Crystal & Symmetry & Case & Theory & Remark & Result & expt. \\
\hline
Sn$_2$Si$_3$C$_3$ & Pm & keeping the Ge$_2$Si$_3$C$_3$ lattice & GGA-PBEsol & - & minimum optical phonon frequency ω$_{min}$ at the Γ point (imaginary modes negative) 72.89 cm-1 & - \\
Ga$_2$ZnPt$_2$ & P$\bar{3}$m1 & - & PET-OMat-S (machine-learned potential) & - & minimum optical phonon frequency ω$_{min}$ at the Γ point (imaginary modes negative) 80.34 cm-1 & - \\
Al$_3$Ir$_2$ & P$\bar{3}$m1 & - & r2SCAN meta-GGA & - & minimum optical phonon frequency ω$_{min}$ at the Γ point (imaginary modes negative) 132.7 cm-1 & - \\
HgLi$_2$S$_2$ & I4/mmm & - & PET-OMat-S (machine-learned potential) & - & minimum optical phonon frequency ω$_{min}$ at the Γ point (imaginary modes negative) -28.88 cm-1 & - \\
stannite CdCu$_2$SiTe$_4$ & - & - & PET-MAD-S 1.6 (machine-learned potential) & - & minimum optical phonon frequency ω$_{min}$ at the Γ point (imaginary modes negative) 46.34 cm-1 & - \\
Rh$_5$Nb & Cmmm & - & PET-OMAD-S (machine-learned potential) & - & minimum optical phonon frequency ω$_{min}$ at the Γ point (imaginary modes negative) 148.2 cm-1 & - \\
Al$_3$Li$_2$Sr & P6/mmm & - & GGA-PBEsol & - & minimum optical phonon frequency ω$_{min}$ at the Γ point (imaginary modes negative) 111.6 cm-1 & - \\
SnHgCu$_2$Se$_2$Te$_2$ & Fmm2 & under uniaxial strain of +1% in the [010] direction, other dimensions fixed & GGA-PBEsol & - & minimum optical phonon frequency ω$_{min}$ at the Γ point (imaginary modes negative) 33.69 cm-1 & - \\
IrCoHf$_2$Zr$_2$Si$_4$ & C222 & keeping the Zr$_2$Ta$_2$CoIrSi$_4$ lattice & r2SCAN meta-GGA & - & minimum optical phonon frequency ω$_{min}$ at the Γ point (imaginary modes negative) 54.93 cm-1 & - \\
2H-zinc monosulfide & - & ε$_{biax}$ = +2% in the (10$\bar{1}$0) plane & GGA-PBEsol & - & minimum optical phonon frequency ω$_{min}$ at the Γ point (imaginary modes negative) 72.51 cm-1; direction-averaged lattice contribution to the thermal conductivity at 300 K 35.05 W/(m·K); in-plane (⊥ c) lattice thermal conductivity at 300 K 34.13 W/(m·K); lattice contribution to the c-axis thermal conductivity at 300 K 36.90 W/(m·K); average lattice thermal conductivity of the isotopically pure crystal at 300 K 38.44 W/(m·K) & ZnS (cubic, F-43m): thermal conductivity = 27 W/(m K) (single crystal, undoped); unstrained ZnS (wurtzite, P63mc): thermal conductivity = 27 W/(m K) (in the basal plane); unstrained ZnS (zincblende, F-43m): thermal conductivity = 26.4 W/(m K) (273 K, mineral) \\
SrCoS2O8 & C2/m & - & r2SCAN meta-GGA & - & minimum optical phonon frequency ω$_{min}$ at the Γ point (imaginary modes negative) -171.8 cm-1 & - \\
BaGa2Se2Te2 & Cccm & - & HSE06 hybrid DFT & - & minimum optical phonon frequency ω$_{min}$ at the Γ point (imaginary modes negative) 30.70 cm-1 & - \\
Mo$_3$TiSi$_2$C$_6$ & P3m1 & -1.5% uniaxial strain parallel to [0001] & GGA-PBEsol & - & minimum optical phonon frequency ω$_{min}$ at the Γ point (imaginary modes negative) 44.98 cm-1 & - \\
SnHfS$_2$Se$_2$ & Pm & - & rVV10 & - & minimum optical phonon frequency ω$_{min}$ at the Γ point (imaginary modes negative) 47.50 cm-1 & - \\
Zn$_4$CoMn & P4/mmm & -3% uniaxial strain parallel to [100] & GGA-PBEsol & - & minimum optical phonon frequency ω$_{min}$ at the Γ point (imaginary modes negative) 82.12 cm-1 & - \\
SrMg2H6 & P-31m & - & HISS & - & minimum optical phonon frequency ω$_{min}$ at the Γ point (imaginary modes negative) 123.2 cm-1 & - \\
NiCo$_3$ & Pm$\bar{3}$m & at 3 GPa & r2SCAN meta-GGA & - & minimum optical phonon frequency ω$_{min}$ at the Γ point (imaginary modes negative) 191.4 cm-1 & - \\
ordered CdS$_{0.2}$Se$_{0.6}$Te$_{0.2}$ & R3m & - & PET-MAD-S 1.6 (machine-learned potential) & - & minimum optical phonon frequency ω$_{min}$ at the Γ point (imaginary modes negative) 23.76 cm-1; direction-averaged lattice contribution to the thermal conductivity at 300 K 4.454 W/(m·K); in-plane (⊥ c) lattice thermal conductivity at 300 K 4.472 W/(m·K); lattice contribution to the c-axis thermal conductivity at 300 K 4.419 W/(m·K); average lattice thermal conductivity of the isotopically pure crystal at 300 K 4.524 W/(m·K) & - \\
Al$_3$GaN$_3$P & Cm & ε$_{biax}$ = +1.5% in the (010) plane & GGA-PBEsol & - & minimum optical phonon frequency ω$_{min}$ at the Γ point (imaginary modes negative) 134.5 cm-1 & - \\
BiSbOS$_2$ & P4/nmm & ε$_{biax}$ = -1.5% in the (001) plane & r2SCAN+D3(BJ) & - & minimum optical phonon frequency ω$_{min}$ at the Γ point (imaginary modes negative) -146.2 cm-1 & - \\
AgGeSb & P6$_3$mc & - & r2SCAN meta-GGA & - & minimum optical phonon frequency ω$_{min}$ at the Γ point (imaginary modes negative) 29.49 cm-1 & - \\
K2RuClBr5 & I4mm & - & r2SCAN meta-GGA & doubtful: it relaxed to a cell whose proportions differ from the given one's by over 8% & minimum optical phonon frequency ω$_{min}$ at the Γ point (imaginary modes negative) -30.82 cm-1 & - \\
Au$_2$NiIr$_2$ & R$\bar{3}$m & - & PET-OMat-S (machine-learned potential) & - & minimum optical phonon frequency ω$_{min}$ at the Γ point (imaginary modes negative) 45.14 cm-1 & - \\
3R-silver gallate & - & -1% uniaxial strain parallel to [11$\bar{2}$0] & r2SCAN meta-GGA & - & minimum optical phonon frequency ω$_{min}$ at the Γ point (imaginary modes negative) 79.84 cm-1 & - \\